Calculated properties

## gaseous SbMe2(NHtBu)⁺, doublet, cation of: (tert-butylamido)dimethylantimony
ωB97X-D3(BJ) results
highest methyl ligand spin population (Hirshfeld): 0.11
Hirshfeld α−β population summed over the NHtBu ligand: 0.46